DFT results

| compound | symmetry | case | theory | remark | result |
|---|---|---|---|---|---|
| O-precovered Ru(0001) (0.25 ML, hcp sites, 2×2) | - | surface Ru atom (bonded to 9 Ru, and to Cl of the adsorbate; 1.2 Å below the adsorbate-free surface's top heavy atom; one of 3 alike) beside the adsorbed product of the step Si2Cl6 → SiCl3* + SiCl3* (SiCl3 = trichlorosilyl), coverage 0.99 per nm² | r²SCAN+rVV10 | the product may have lower forms | smallest bonded Ru–Ru distance 2.58 Å; largest bond length d(Ru–Ru) 2.74 Å; bond length between surface Ru and adsorbate Cl 2.57 Å |
| the aqueous cleavage of the Si-C bond of Si(OH)3-CH3 (a cluster model of a low-k organosilicate) by F⁻ | - | no further explicit waters, etchant at 1 mol/L, associative path | ωB97M-V/C-PCM//B3LYP-D4 | this method missed its lab check; with so few waters the separated reactants lie too high, so the etchant seems too reactive | free energy of the pre-reaction complex with respect to the isolated reactants at 25 °C -32.1 kJ/mol; G$_{rel}$ of the 1st TS (forming Si–F bond, 25 °C, zero at separated reactants) -4.1 kJ/mol; free energy of the adduct intermediate relative to the isolated reactants at 25 °C -18.8 kJ/mol; relative free energy of TS2 at 25 °C (Si-C cleavage and H transfer, separated reactants taken as zero) 80.8 kJ/mol; ΔG of the product complex vs. separated reactants (25 °C) -101.1 kJ/mol |
| Ge on Ga's site with added H near the interface of Al2O3 on GaN(0001) | - | 3.5 Å into the GaN from interface 1, the Ga face, (0001), of GaN against Al2O3 | HISS | one site in one model; the passivant doesn't stay bonded at the defect; its depth differs with its charge; not checked against measurements | passivation energy ΔE$_{pass}$ w.r.t. molecular H$_2$ at E$_F$ − E$_{VBM}$ = E$_g$/2 in GaN (< 0 if exothermic) -0.22 eV |
| gas-phase ligand-exchange reaction NbHF$_4$ + BH$_3$ → NbH$_2$F$_3$ + BH$_2$F | - | - | ωB97M-V//ωB97X-D3(BJ) | not checked against measurements | enthalpy change of the reaction at 298 K 23.0 kJ/mol; reaction free energy ΔG at 100 °C and 1 bar 17.7 kJ/mol; reaction free energy ΔG at 200 °C and 1 bar 16.5 kJ/mol; reaction free energy ΔG at 300 °C and 1 bar 15.4 kJ/mol; reaction free energy ΔG at 400 °C and 1 bar 14.3 kJ/mol |
| amorphous AlOF | - | ligand transfer F* + Zn(CH3)2 → CH3* + ZnF(CH3), which hands CH3 to a top Al atom (originally bonded to 4 F and 2 O), 1.39 nm² cell | r²SCAN+rVV10 | not checked against measurements; one site of one small amorphous model; the starting site has a lower form | initial-state adsorption energy E$_{ads}$ (negative values indicate binding) -0.78 eV; energy change of reaction, separated reactants to products after desorption 1.18 eV; reaction energy to the adsorbed products, referenced to the separated reactants, excluding desorption -0.60 eV; desorption energy of the volatile product 1.78 eV |
| hafnium zirconate (HfZrO$_4$) | Pc | Vac$_{O}$–H$_{i}$ pair, on the O site with 2 Hf + 1 Zr neighbours at a mean 2.11 Å, net spin 1 μB at charge +2 and 0 μB at charge +1, in a metastable form at charge +1 | HISS | one charge is never the lowest (negative U); the pair isn't bound at some charges; the host also self-traps holes; such values missed their lab check | classical (Franck-Condon) emission energy for radiative hole capture at charge +1 3.71 eV; vertical photoionization energy for hole emission from charge state +2 5.70 eV |
| hydroxylated α-cristobalite SiO$_2$(101) (single silanols, 4.9 OH/nm²) | - | band of the bend of CH bonded to two C and Hf (the 3rd highest in wavenumber of 4 such; 6 modes per cell) at the reacting site after the step O-H* + Hf(MeCp)2Me(OMe) → O-Hf(MeCp)2Me* + MeOH, 1.6 nm² cell | DFT-PBEsol | such values missed their lab check in r2SCAN+rVV10; the product may have lower forms | harmonic vibrational frequency (intensity-weighted average) 854 1/cm |
| corundum (aluminum(III) oxide) | - | Cl$_{O}$–F$_{O}$ pair, charge -1, spin 1/2, about C1 symmetry, nucleus: F with 3 Al at 1.80 to 2.03 Å and 1 O at 2.06 Å, part of the defect, 1.8 Å from the atom with the most spin | PBEsol on HSE06 geometries | this charge is never the stable one; in a test radical the isotropic part was over 25% off the all-electron value | isotropic ¹⁹F hyperfine coupling constant -5.49 MHz; ¹⁹F dipolar hyperfine coupling T (A∥ = A$_{iso}$ + 2T) 55.6 MHz |
| chlorinated monoclinic HfO2(-111), with 2.3 terminal Cl and 6.9 bridging Cl per nm² | - | recoil ejection of HfCl from the surface, kick along the outward normal to the group HfCl as a whole with ligands that it shared with its neighbours, which has 4 Hf-O, 2 Hf-Cl and 2 Cl-Hf bonds to the surface and whose Hf lies 2.16 Å below the highest atom, 1.31 nm² cell at 0 K, one trajectory after a recoil of 22.87 eV | r²SCAN molecular dynamics | may be off, as the trajectory didn't conserve energy well | polar angle of the HfCl$_2$O flight direction upon escape from the surface 41 °; E$_∥$ of HfCl$_2$O as it clears the surface 1.27 eV; rotational and vibrational kinetic energy of HfCl$_2$O on leaving the surface 1.85 eV; kinetic energy of the substrate when the HfCl$_2$O group clears the surface 5.29 eV; maximum displacement magnitude among slab atoms when the HfCl$_2$O has just cleared the surface 2.17 Å |
| amorphous La2Hf2O7 | - | reaction Hf-O + H2 → Hf-H + H-O of one molecule with one Hf-O bond, lowest found in a search over such bonds | rev-vdW-DF2 on r²SCAN+rVV10 geometries | barely checked against measurements; a learned potential made the glass; probably about 0.2 eV too low, to judge by coupled cluster on molecules; the search is unsure in glasses with a metal; the molecule may have easier ways to react; the energy may include a settling of the glass | saddle-point energy (isolated molecule + pristine glass taken as zero) 0.61 eV |
| the reaction Cu(hfac)(cod)* → Cu(cod)* + hfac* on Al-terminated θ-CuAl2(001) precovered with 1.6 hfac per nm² | - | 1.83 nm² cell, cod: 1,5-cyclooctadiene, hfac: hexafluoroacetylacetonate | harmonic transition-state theory on RPBE//rev-vdW-DF2 | the barrier may be far too high, as the path may not begin at the reactant's lowest pose; the surface itself rearranges; the layer rearranges into a higher form than its reference, and a lower one may exist; may be too fast, as any rise to the separated fragments isn't counted | log10 of the reactive sticking coefficient at 300 °C, neglecting site blocking by the layer -17.6 |
| (B, F) co-doped rutile TiO$_2$ with 1 B replacing Ti and 1 F replacing O in 16 formula units | - | lowest arrangement found, stress-free, space group P1, the ideal rutile cell's axes a ≤ b | r²SCAN+rVV10 | this method missed its lab check; the rutile cell can't hold a distortion that may lower it; the cell is polar, so this may be a frozen ferroelectric's response; undoped rutile TiO2 comes out much too soft | soft TO mode frequency for E ∥ a 78 1/cm; soft phonon frequency for polarization along b 87 1/cm; frequency of the soft mode polarized along c 83 1/cm; proportion of the ionic dielectric response along a arising from the soft phonon 0.25; fraction of the b-axis ionic permittivity due to the soft mode 0.16; ratio of the soft-mode dielectric strength to the ionic permittivity along c 0.25 |
| CO adsorbed on Si-terminated Mo3Si(110) precovered with 3.0 CO per nm² | - | 1.35 nm² cell | r²SCAN+rVV10//rev-vdW-DF2 | the same calculation in rev-vdW-DF2 missed its lab check on clean surfaces | adsorption energy E$_{ads}$ (negative = bound) -1.70 eV; change in adsorption energy relative to the clean surface (positive = weaker binding) 0.02 eV |
| disilicon dinitride oxide (Si$_2$N$_2$O) | Cmc2$_1$ | B$_{Si}$–C$_{N}$ pair, charge -1, spin 1/2, about C1 symmetry, nucleus: O with 2 Si at 1.62 to 1.64 Å, 2.8 Å from the atom with the most spin | DFT-HSE06 | - | integrated p spin density inside the atomic PAW sphere 0.012 electrons |
| wurtzite GaN | P63mc | interstitial Ag, charge +2, spin 1/2, about Cs symmetry, nucleus: N with 4 Ga at 1.94 to 1.95 Å, 2.76 Å from the atom with the most spin | r²SCAN on HSE06 geometries | - | ¹⁴N nuclear quadrupole coupling constant 0.26 MHz; spin density integrated over the atom's Voronoi cell 0.065 electrons |
| amorphous Ta2O5 with 4.7 OH per nm² | - | Hf atom (in C6H16HfN2; bonded to 2 N, and to 3 O of the surface) of the adsorbed product of the step O-H* + O-Hf(NEtMe)3* → (O)2Hf(NEtMe)2* + HNEtMe (earlier: Hf(NEtMe)4 binds at O-H and loses NEtMe as HNEtMe), coverage 0.79 per nm² | HSE06 ΔSCF on r²SCAN+rVV10 geometries | not checked against measurements; one small patch, and a learned potential made the glass; the surface is metastable, as it has a lower form; the product may have lower forms; less sure for a transition metal in a compound | ΔE$_B$(Hf 4f7/2) relative to Hf with 4 N nearest neighbors in gas-phase Hf(NEtMe)4 0.30 eV |
| m-ZrO$_2$($\bar{1}$11) (hydroxylated, 4.5 bridging OH per nm²) | - | ordered monolayer of the silanetriol C4H12O3Si (O-H* + R-Si(OH)3 → O-Si(OH)2R* + H2O, R = butyl), 4.51 molecules per nm², 2 per cell | rev-vdW-DF2 | the silanes aren't cross-linked; includes a rearrangement of the surface | number of gauche dihedrals in the tail chains 0 per cell; mean number of surface anchoring bonds 2 per molecule; mean bond length between adsorbate Si and surface O 1.64 Å; mean bond length between adsorbate O and surface Zr 2.48 Å |
| subsurface interstitial O under the Ir(100) surface | - | 1.7 O atoms/nm², most stable site 2.15 to 4.3 Å deep | rev-vdW-DF2 | the real surface reconstructs, unlike this one | maximum relaxation distance of any host atom 0.38 Å; deformation energy E$_{def}$ of the host lattice 2.38 eV |
| cubic boron nitride | - | S$_{N}$–Vac$_{B}$ pair, charge +1, spin 1/2, about Cs symmetry, nucleus: B with 4 N at 1.55 to 1.58 Å, 1.55 Å from the atom with the most spin, mean of 2 alike | PBEsol on HSE06 geometries | may be spin-contaminated | isotropic component of the boron-11 hyperfine interaction -9.38 MHz; ¹¹B anisotropic hyperfine constant b (A∥ = a + 2b) 1.67 MHz; e²qQ/h for ¹¹B 0.29 MHz; spin density integrated over the atom's Voronoi cell 0.001 electrons |
| amorphous Ga-Zn oxide (Ga:Zn = 1:5) | - | O atom (bonded to 1 Ga and 2 Zn at 1.82 to 1.94 Å), defect-free, quenched sample 7 | HSE06 on r²SCAN geometries | such values missed their lab check; a learned potential made the glass | oxygen-17 quadrupolar coupling C_Q 4.56 MHz |
| Si(100)-(2×1), with one F on each dimer atom | - | N atom (in C8H24N4Zr; bonded to 2 C and Zr; one of 2 alike) of reacted Zr(NMe2)4 (split into C4H12F2N2Zr (with F2 from the slab, with no bond to the surface) and 2 × C2H6N (on Si)), coverage 0.85 per nm² | HSE06 ΔSCF on r²SCAN+rVV10 geometries | not checked against measurements; other products may be lower | N 1s BE shift vs. N bonded to 2 C and Zr in TDMAZ vapor 0.27 eV |
| amorphous multicomponent oxide with In, Ga and Zn cations in a mole ratio of 3:2:1 | - | O atom (bonded to 1 In, 1 Ga and 1 Zn; 3.81 Å from the defect) at interstitial H (charge -1; as a hydroxyl; nearest metals In at 2.4 Å, Zn at 2.4 Å, In at 2.5 Å, Ga at 2.6 Å and In at 3.1 Å) | HSE06 on r²SCAN geometries | such values missed their lab check; a learned potential made the glass; metals trap two of the electrons, and in HSE06 such forms are almost never as stable as charge +1 | oxygen-17 quadrupolar coupling C_Q 5.59 MHz |
| zinc-blende GaP | F-43m | interstitial H, net spin 0 μB at charge +1 and 1 μB at charge 0, in a metastable form at charge +1 | HSE06 + one-dimensional multiphonon theory | one charge is never the lowest (negative U); other routes probably dominate; such values missed their lab check badly, and real capture can be far faster | direct multiphonon hole capture cross-section at 300 K, charge state 0 1.7e-22 cm²; direct multiphonon hole capture cross-section at 450 K, charge state 0 7.3e-21 cm²; C$_p$ (300 K, direct multiphonon capture, defect charge q = 0 before capture) 2.5e-15 cm³/s; local Arrhenius activation energy of the cross-section for capturing a hole at charge 0, near 300 K 0.24 eV |
| P vacancy near the HfO$_2$/InP(001) (In-terminated) interface | - | 4.9 Å into the InP from interface 2, the lower cation-terminated (001) face of InP against HfO2, at a site bonded to 4 In | DFT-r2SCAN | one site in one model; the same calculation in HSE06 missed its lab check | U_eff = E(q+1) + E(q−1) − 2E(q) at q = 0 -0.25 eV; U_eff = E(q+1) + E(q−1) − 2E(q) at q = -1 0.89 eV; U_eff = E(q+1) + E(q−1) − 2E(q) at q = -2 0.10 eV |
| intermediate in the aqueous cleavage of the Si-N bond of SiH(OH)2-NHSiH3 (a cluster model of silicon nitride) by two HF | - | 3 further explicit waters, etchant at 1 mol/L, its parts already together, associative path; at this point: adduct | B3LYP-D4/C-PCM | - | Si(central)–N(leaving) bond length 2.074 Å; new Si–F bond length 1.693 Å; entering group–reaction centre–leaving group bond angle 176 ° |
| the gas-phase protolysis MoO2(acac)2 + H2O2 → MoO2(acac)(OOH) + Hacac | - | Hacac: acetylacetone (enol), acac: acetylacetonate | r²SCAN-D4//ωB97X-D3(BJ) | the same calculation in ωB97M-V missed its lab check on transition metals' reaction enthalpies | enthalpy change of the reaction at 298 K 16.7 kJ/mol |
| β-gallium sesquioxide | C2/m | K$_{Ga}$ center, on the Ga site with 6 O neighbours at a mean 2.00 Å, net spin 1 μB at charge +1 and 0 μB at charge 0 | DFT-r2SCAN | the same atoms are lower as another defect; such energies were too low in their lab check | vertical emission energy for radiative capture of an electron by the defect in charge state +1 1.55 eV |
| threefold-coordinated Ge atom with one dangling bond and three Ge neighbours, near the interface between GeO$_2$ and Ge(110) | - | 0.9 Å into the Ge from interface 1 | TASK | one site in one model; the same calculation in HSE06 failed its lab check on Si and SiC | U_eff = E(q+1) + E(q−1) − 2E(q) at q = 0 0.47 eV |
| nickel monosilicide (NiSi) | Pnma | self-supporting film (orientation (100), thickness 1.28 nm), 20 atomic layers, both faces Si-terminated and cut 0.87 Å above the next Ni layer, with 5.4 N atoms/nm² adsorbed in an ordered layer on the top face | DFT-r2SCAN | not checked against measurements; partly reconstructed from the ideal cut; magnetic here, unlike the bulk, perhaps spuriously | energy of adsorption per nitrogen atom from 1/2 N$_2$, negative when bound, neglecting zero-point vibrations -0.32 eV |
| ZrC | Fm-3m | Ni migration by the vacancy mechanism, on Zr's site, paired with a vacancy of Zr | DFT-r2SCAN | not checked against measurements; a lower path may be missing; activation energies built on it missed their lab check | activation energy for migration in three dimensions 4.66 eV; peak energy of the highest impurity–vacancy exchange step, measured from the most strongly bound impurity–vacancy pair 3.78 eV |
| zinc-blende SiGe | - | Au$_{Si}$ center, an ordered alloy, charge 0, spin 1/2, about Cs symmetry, nucleus: Ge with 3 Si at 2.38 to 2.41 Å and 1 Au at 2.51 Å, with the most spin, mean of 2 alike | r²SCAN on HSE06 geometries | not the lowest state that a search found; the ground state is unsure; sensitive to the k-mesh; rough, as it's sensitive to the k-mesh; the isotropic part lacks core polarization | ⁷³Ge isotropic HF parameter a -35.4 MHz; anisotropic ⁷³Ge hyperfine coupling constant b (A∥ = a + 2b) -9.71 MHz |
| decomposition of RhCl(CO)$_2$* to Rh(CO)$_2$* + Cl* over Al/Rh-terminated RhAl(110) in the presence of coadsorbed C$_2$H$_5$ (4.0 nm⁻²) | - | 1.01 nm² cell | optB88-vdW//rev-vdW-DF2 | the same calculation in rev-vdW-DF2 missed its lab check on clean surfaces' barriers | forward barrier E$_a$,fwd, referenced to the adsorbed reactant 0.04 eV; apparent activation energy relative to the gas-phase reactant -2.97 eV |